formula  system  functional  remark  result
wurtzite-structure ZnO with 4.17% cation-site occupancy by hafnium and 4.17% charge-compensating metal-site vacancies  stress-free, one quasi-random Zn44Hf2O48 cell, single domain  r2SCAN+rVV10  -  clamped-ion piezoelectric constant e33 -0.60 C/m²; internal-strain part of the piezoelectric constant e33 1.84 C/m²; clamped-ion elastic constant C33 306 GPa
Pca21-phase ZrO$_{2}$ with lanthanum on 6.25% of its cation sites, 1.56% of its O sites vacant to compensate and a further 1.56% vacant without compensation  stress-free, one quasi-random Zr30La2O62 cell, single domain, axis 1 the long one and 3 along the polarization as counted from fluorite  r2SCAN+rVV10  the gap is narrow, which makes responses unsure  clamped-ion piezoelectric constant e33 0.58 C/m²; internal-strain part of the piezoelectric constant e33 -2.38 C/m²; clamped-ion elastic constant C33 401 GPa
wurtzite GaN doped with 12.5% B on the cation sites  stress-free, one quasi-random Ga42B6N48 cell, single domain  r2SCAN+rVV10  functionals disagree widely  clamped-ion piezoelectric constant e33 -0.87 C/m²; internal-strain part of the piezoelectric constant e33 1.15 C/m²
wurtzite-structure Zn$_{0.67}$Mg$_{0.33}$O with 4.17% cation-site occupancy by yttrium and 2.08% charge-compensating metal-site vacancies  stress-free, one quasi-random Zn29Mg16Y2O48 cell, single domain  r2SCAN+rVV10  -  clamped-ion piezoelectric constant e33 -0.42 C/m²; internal-strain part of the piezoelectric constant e33 2.11 C/m²; clamped-ion elastic constant C33 274 GPa
wurtzite-structure Al$_{0.67}$Sc$_{0.33}$N with 18.8% cation-site occupancy by silicon and 6.25% charge-compensating metal-site vacancies  stress-free, one quasi-random Al20Sc16Si9N48 cell, single domain  r2SCAN+rVV10  -  clamped-ion piezoelectric constant e33 -0.46 C/m²; internal-strain part of the piezoelectric constant e33 3.03 C/m²; clamped-ion elastic constant C33 386 GPa
wurtzite Al$_{0.75}$Sc$_{0.25}$N doped with 50% Ga on the cation sites  stress-free, one quasi-random Ga24Sc12Al12N48 cell, single domain  r2SCAN+rVV10  -  clamped-ion piezoelectric constant e33 -0.77 C/m²; internal-strain part of the piezoelectric constant e33 2.46 C/m²; clamped-ion elastic constant C33 388 GPa
Hf$_{0.5}$Zr$_{0.5}$O$_{2}$:Sc (Pca2₁, 12.5% cation-site substitution, 3.12% of O sites vacant for charge balance)  (111) film at 0% biaxial strain, one quasi-random Hf14Zr14Sc4O62 cell, single domain, axis 1 the long one and 3 along the polarization as counted from fluorite  r2SCAN+rVV10  functionals disagree widely  clamped-ion piezoelectric constant e33 0.51 C/m²; internal-strain part of the piezoelectric constant e33 -0.58 C/m²
charge-compensated Y/Ce co-doped polar orthorhombic ZrO$_{2}$ (Pca2_1) with Y on 6.25% and Ce on 3.12% of cation sites and vacancies on 1.56% of O sites  stress-free, one quasi-random Zr29Y2CeO63 cell, single domain, axis 1 the long one and 3 along the polarization as counted from fluorite  r2SCAN+rVV10  -  clamped-ion piezoelectric constant e33 0.59 C/m²; internal-strain part of the piezoelectric constant e33 -2.06 C/m²; clamped-ion elastic constant C33 413 GPa
wurtzite AlN with Be on 8.33% of the cation sites and Sn on 8.33% of the cation sites  stress-free, one quasi-random Al40Be4Sn4N48 cell, single domain  r2SCAN+rVV10  -  clamped-ion piezoelectric constant e33 -0.43 C/m²; internal-strain part of the piezoelectric constant e33 2.03 C/m²; clamped-ion elastic constant C33 463 GPa
wurtzite Al$_{0.75}$Sc$_{0.25}$N doped with 16.7% Ga on the cation sites  (0001) film at 0% biaxial strain, one quasi-random Al28Sc12Ga8N48 cell, single domain  r2SCAN+rVV10  -  clamped-ion piezoelectric constant e33 -0.60 C/m²; internal-strain part of the piezoelectric constant e33 2.62 C/m²; clamped-ion elastic constant C33 391 GPa
polar orthorhombic (Pca21) Hf0.5Zr0.5O2 with Ce on 6.25% of the cation sites  (111) film at -3% biaxial strain, one quasi-random Hf15Zr15Ce2O64 cell, single domain, axis 1 the long one and 3 along the polarization as counted from fluorite  r2SCAN+rVV10  -  clamped-ion piezoelectric constant e33 0.66 C/m²; internal-strain part of the piezoelectric constant e33 -3.08 C/m²; clamped-ion elastic constant C33 468 GPa
wurtzite AlN co-doped with Mg (6.25% of cation sites) and Mo (2.08% of cation sites)  stress-free, one quasi-random Al44Mg3MoN48 cell, single domain  r2SCAN+rVV10  -  clamped-ion piezoelectric constant e33 -0.43 C/m²; internal-strain part of the piezoelectric constant e33 2.09 C/m²; clamped-ion elastic constant C33 453 GPa
wurtzite AlN doped with 16.7% Y on the cation sites  (0001) film at +2% biaxial strain, one quasi-random Al40Y8N48 cell, single domain  r2SCAN+rVV10  -  clamped-ion piezoelectric constant e33 -0.38 C/m²; internal-strain part of the piezoelectric constant e33 2.53 C/m²; clamped-ion elastic constant C33 381 GPa
wurtzite Al0.75Sc0.25N with Ca on 2.08% of the cation sites and Hf on 2.08% of the cation sites  stress-free, one quasi-random Al34Sc12HfCaN48 cell, single domain  r2SCAN+rVV10  -  clamped-ion piezoelectric constant e33 -0.50 C/m²; internal-strain part of the piezoelectric constant e33 2.73 C/m²; clamped-ion elastic constant C33 379 GPa
wurtzite GaN doped with 33.3% La on the cation sites  stress-free, one quasi-random Ga32La16N48 cell, single domain  r2SCAN+rVV10  -  clamped-ion piezoelectric constant e33 -1.01 C/m²; internal-strain part of the piezoelectric constant e33 2.06 C/m²; clamped-ion elastic constant C33 308 GPa
ZrO$_{2}$:Sb (Pca2₁, 18.8% cation-site substitution, 4.69% of O sites vacant for charge balance)  stress-free, one quasi-random Zr26Sb6O61 cell, single domain, axis 1 the long one and 3 along the polarization as counted from fluorite  r2SCAN+rVV10  -  clamped-ion piezoelectric constant e33 0.66 C/m²; internal-strain part of the piezoelectric constant e33 -1.58 C/m²; clamped-ion elastic constant C33 378 GPa